DFT results

With GGA-PBEsol, we obtain for SrHfO₃ perovskite (orthorhombic Pnma, fully relaxed, pseudocubic setting with a ≤ b ≤ c) (remark: the same calculation in PBEsol on the r2SCAN+rVV10 structure missed its lab check) an electronic dielectric constant along a of 4.42, a clamped-ion permittivity along the b axis of 4.45 and an optical permittivity ε_∞ along c of 4.45.

With DFT-LDA, we obtain for rutile TiO2 with 2 Ga for Ti and 1 O vacancy in 8 formula units (lowest arrangement found, (101) film clamped to the lattice of RuO2, space group P1, the ideal rutile cell's axes) (remark: the same calculation in PBEsol on the r2SCAN+rVV10 structure missed its lab check; for one orientation of the dopants) an electronic dielectric constant along a of 6.30, a clamped-ion permittivity along the b axis of 6.10 and an optical permittivity ε_∞ along c of 7.04.

Calculations on anatase TiO2 with 1 Zn for Ti and 1 O vacancy in 8 formula units (lowest arrangement found, stress-free, space group Cm, the ideal anatase cell's axes a ≤ b) with PBEsol on r2SCAN+rVV10 geometries (remark: this method missed its lab check) yield an electronic dielectric constant along a of 6.18, a clamped-ion permittivity along the b axis of 5.35 and an optical permittivity ε_∞ along c of 5.65.

Calculations on the anatase phase of TiO₂ ((112)-oriented film under +2% biaxial strain, space group C2/c, axes of the ideal anatase cell with a ≤ b) with PBEsol on r2SCAN+rVV10 geometries (remark: this method missed its lab check) yield an electronic dielectric constant along a of 6.88, a clamped-ion permittivity along the b axis of 6.88 and an optical permittivity ε_∞ along c of 6.35.

With GGA-PBEsol, we obtain for perovskite BaTiO₃ with 2 substitutional Y_Ba and 1 V_Ba in 8 formula units (lowest-energy configuration found, zero stress, space group P4mm, pseudocubic axes with a ≤ b ≤ c) (remark: the same calculation in PBEsol on the r2SCAN+rVV10 structure missed its lab check; functionals give different forms of the perovskite cell) an electronic dielectric constant along a of 5.85, a clamped-ion permittivity along the b axis of 5.85 and an optical permittivity ε_∞ along c of 4.97.

With GGA-PBEsol, we obtain for TiO₂ with a rutile-type crystal structure ((100) film clamped to the lattice of SnO2, space group Pnn2, the ideal rutile cell's axes) (remark: the same calculation in PBEsol on the r2SCAN+rVV10 structure missed its lab check) an electronic dielectric constant along a of 6.55, a clamped-ion permittivity along the b axis of 7.35 and an optical permittivity ε_∞ along c of 6.67.

With PBEsol on r2SCAN+rVV10 geometries, we obtain for rutile TiO₂ with 1 Be_Ti and 2 H_i per 16-f.u. cell (lowest-energy configuration found, relaxed to zero stress, space group P1, parent rutile axes with a ≤ b) (remark: this method missed its lab check; the rutile cell is partly reconstructed; the rutile cell can't hold a distortion that may lower it) an electronic dielectric constant along a of 6.63, a clamped-ion permittivity along the b axis of 6.72 and an optical permittivity ε_∞ along c of 7.82.

Calculations on perovskite BaZrO3 ((111) film at 0% biaxial strain, space group P-1, pseudocubic axes a ≤ b ≤ c) with GGA-PBEsol (remark: the same calculation in PBEsol on the r2SCAN+rVV10 structure missed its lab check; its symmetry isn't settled) yield an electronic dielectric constant along a of 4.93, a clamped-ion permittivity along the b axis of 4.93 and an optical permittivity ε_∞ along c of 4.97.

Calculations on rutile TiO2 with 1 Lu for Ti and 1 Ta for Ti in 8 formula units (lowest arrangement found, stress-free, space group Cm, the ideal rutile cell's axes a ≤ b) with PBEsol on r2SCAN+rVV10 geometries (remark: this method missed its lab check) yield an electronic dielectric constant along a of 6.38, a clamped-ion permittivity along the b axis of 6.38 and an optical permittivity ε_∞ along c of 7.38.

Calculations on anatase TiO2 with 2 Ge for Ti in 8 formula units (one quasi-random cell, stress-free, space group C2/m, the ideal anatase cell's axes a ≤ b) with GGA-PBEsol (remark: the same calculation in PBEsol on the r2SCAN+rVV10 structure missed its lab check) yield an electronic dielectric constant along a of 6.05, a clamped-ion permittivity along the b axis of 6.02 and an optical permittivity ε_∞ along c of 5.81.

Calculations on Sc/Sb co-substituted anatase TiO₂ with 2 Sc and 2 Sb on the Ti sublattice per 8 f.u. (energetically preferred among sampled configurations, mechanically free, P2221 structure, axes a ≤ b of the anatase parent cell) with PBEsol on r2SCAN+rVV10 geometries (remark: this method missed its lab check) yield an electronic dielectric constant along a of 5.17, a clamped-ion permittivity along the b axis of 5.17 and an optical permittivity ε_∞ along c of 5.11.

With DFT-LDA, we obtain for a (110) superlattice of rutile TiO2 and SiO2 (1 and 1 cation planes in turn, stress-free, space group Pmm2, the ideal rutile cell's axes a ≤ b) (remark: the same calculation in PBEsol on the r2SCAN+rVV10 structure missed its lab check) an electronic dielectric constant along a of 5.36, a clamped-ion permittivity along the b axis of 5.36 and an optical permittivity ε_∞ along c of 6.22.

Calculations on TiO₂ in the rutile structure with Ti partially replaced by Zn and W (1 and 1, respectively, in 8 formula units) (lowest-energy configuration in the search, zero-stress geometry, symmetry Cm, a ≤ b along the parent rutile axes) with PBEsol on r2SCAN+rVV10 geometries (remark: this method missed its lab check; functionals give different space groups) yield an electronic dielectric constant along a of 6.89, a clamped-ion permittivity along the b axis of 6.89 and an optical permittivity ε_∞ along c of 7.39.

Calculations on perovskite-type CaTiO₃ co-doped on the Ti sublattice with 1 Y and 1 Nb per 8 formula units (zero-stress geometry in P1, lowest-energy atomic arrangement found, axes chosen so that a_pc ≤ b_pc ≤ c_pc) with GGA-PBEsol (remark: the same calculation in PBEsol on the r2SCAN+rVV10 structure missed its lab check) yield an electronic dielectric constant along a of 5.63, a clamped-ion permittivity along the b axis of 5.60 and an optical permittivity ε_∞ along c of 5.44.

With GGA-PBEsol, we obtain for rutile-type TiO₂ with 1 substitutional Mg on the Ti sublattice and 1 vacancy on the O sublattice per 8-formula-unit cell (coherent epitaxial (101) film on RuO₂, most stable of the arrangements tested, P1 structure, in the ideal rutile frame) (remark: the same calculation in PBEsol on the r2SCAN+rVV10 structure missed its lab check; for one orientation of the dopants) an electronic dielectric constant along a of 6.18, a clamped-ion permittivity along the b axis of 6.04 and an optical permittivity ε_∞ along c of 6.84.

With GGA-PBEsol, we obtain for SrTiO₃ perovskite (monoclinic Cm film, (001) epitaxy, isotropic in-plane strain -0.5%, pseudocubic b ≥ a) (remark: the same calculation in PBEsol on the r2SCAN+rVV10 structure missed its lab check; its symmetry isn't settled) an electronic dielectric constant along a of 6.24, a clamped-ion permittivity along the b axis of 6.28 and an optical permittivity ε_∞ along c of 6.13.

Calculations on B/Ta co-substituted anatase TiO₂ with 1 B and 1 Ta on the Ti sublattice per 8 f.u. (energetically preferred among sampled configurations, mechanically free, P1 structure, axes a ≤ b of the anatase parent cell) with GGA-PBEsol (remark: the same calculation in PBEsol on the r2SCAN+rVV10 structure missed its lab check) yield an electronic dielectric constant along a of 5.79, a clamped-ion permittivity along the b axis of 6.15 and an optical permittivity ε_∞ along c of 5.59.

With GGA-PBEsol, we obtain for NaCl-type MgO with 2 Be substituted for Mg per 16 formula units (epitaxial (001) film, in-plane biaxial strain of +2%, single quasirandom supercell with P1 symmetry, a ≤ b in pseudocubic notation) (remark: the same calculation in PBEsol on the r2SCAN+rVV10 structure missed its lab check) an electronic dielectric constant along a of 3.23, a clamped-ion permittivity along the b axis of 3.25 and an optical permittivity ε_∞ along c of 3.18.

With DFT-LDA, we obtain for Hf-substituted perovskite CaTiO₃ (5 Hf on Ti sites per 8 formula units) (stress-free P1 structure, one SQS configuration, axes of the pseudocubic cell with a ≤ b ≤ c) (remark: the same calculation in PBEsol on the r2SCAN+rVV10 structure missed its lab check) an electronic dielectric constant along a of 4.92, a clamped-ion permittivity along the b axis of 5.04 and an optical permittivity ε_∞ along c of 4.96.

With PBEsol on r2SCAN+rVV10 geometries, we obtain for La/Mo co-substituted anatase TiO₂ with 2 La and 1 Mo on the Ti sublattice per 8 f.u. (energetically preferred among sampled configurations, mechanically free, P1 structure, axes a ≤ b of the anatase parent cell) (remark: this method missed its lab check; the anatase cell is probably only metastable; the anatase cell is partly reconstructed) an electronic dielectric constant along a of 5.37, a clamped-ion permittivity along the b axis of 5.69 and an optical permittivity ε_∞ along c of 5.04.

Calculations on rock-salt MgO ((111) film at 0% biaxial strain, space group Fm-3m, pseudocubic axes a ≤ b ≤ c) with DFT-LDA (remark: the same calculation in PBEsol on the r2SCAN+rVV10 structure missed its lab check) yield an electronic dielectric constant along a of 3.11, a clamped-ion permittivity along the b axis of 3.11 and an optical permittivity ε_∞ along c of 3.11.

With PBEsol on r2SCAN+rVV10 geometries, we obtain for Ba-substituted perovskite SrTiO₃ (1 Ba on Sr sites per 4 formula units) ((111) film at 0% biaxial strain, space group Pm, pseudocubic axes a ≤ b ≤ c) (remark: this method missed its lab check; for one orientation of the dopants) an electronic dielectric constant along a of 6.22, a clamped-ion permittivity along the b axis of 6.14 and an optical permittivity ε_∞ along c of 6.14.

Calculations on rutile-type TiO₂ with 2 substitutional Ga on the Ti sublattice and 1 vacancy on the O sublattice per 8-formula-unit cell (lowest-energy configuration found, (001) film under -2% biaxial strain, space group Cm, ideal rutile axes with a ≤ b) with PBEsol on r2SCAN+rVV10 geometries (remark: this method missed its lab check) yield an electronic dielectric constant along a of 6.26, a clamped-ion permittivity along the b axis of 6.26 and an optical permittivity ε_∞ along c of 7.03.

With GGA-PBEsol, we obtain for perovskite CaTiO3 with 1 Si for Ti in 8 formula units (stress-free, space group P-1, pseudocubic axes a ≤ b ≤ c) (remark: the same calculation in PBEsol on the r2SCAN+rVV10 structure missed its lab check) an electronic dielectric constant along a of 6.00, a clamped-ion permittivity along the b axis of 5.99 and an optical permittivity ε_∞ along c of 6.00.